crystal; system; functional; remark; electron injection barrier at the electrode from which the polarization points away [eV]; φBn at the interface where P points from the film into the electrode [eV]; EF − EV at the interface that the polarisation points away from [eV]; Φp (P pointing toward the interface) [eV]
FE Hf0.5Zr0.5O2(001) (Pca2_1) between Si-terminated CoSi2(001) plates with no voltage across them; 8 cation planes thick, ordered alloy, fluorite-type CoSi2 strained to fit the film, abrupt single-domain model, polarization counted from cubic fluorite, with 1 O removed for each outermost cation at its top interface, polarized away from the top interface; TASK on r2SCAN+rVV10 geometries; "the same calculation in HSE06 missed its lab check; the electrode is strained by up to 5.1%"; 1.89; 1.90; 3.45; 3.43
a shorted capacitor of wurtzite GaN (0001) between Zr-ended ZrB2(0001) electrodes; 8 cation planes thick, AlB2-type ZrB2 strained to fit the film, abrupt single-domain model; PBEsol with a finer k-mesh on r2SCAN+rVV10 geometries; "the same calculation in HSE06 missed its lab check; carriers spilled into the film in r2SCAN+rVV10, so barriers and fields reflect a pinned band edge, not the interface; in GaN, electron barriers came out too high and hole barriers too low"; -1.06; 0.39; 2.93; 1.49
tetragonal PbTiO3(001) thin film (space group P4mm) with platinum (001) top and bottom electrodes shorted together; 9 cation planes thick, ending in TiO2, fcc Pt strained to fit the film, abrupt single-domain model; LDA on r2SCAN+rVV10 geometries; "the same calculation in HSE06 missed its lab check; the film is so thin that its interfaces distort its middle; a band edge is near the Fermi level in r2SCAN+rVV10, so carriers may spill into the film"; 0.54; -0.07; 1.06; 1.67
short-circuited Mo(110)/Hf0.5Zr0.5O2(001)/Mo(110) capacitor with a polar Pca2_1 film; 8 cation planes thick, ordered alloy, bcc Mo strained to fit the film, abrupt single-domain model, polarization counted from cubic fluorite, with Ta in place of all the outermost cations and 1/2 O added for each outermost cation at its top interface, polarized toward the top interface; LDA on r2SCAN+rVV10 geometries; the same calculation in HSE06 missed its lab check; 1.33; 1.00; 2.65; 2.99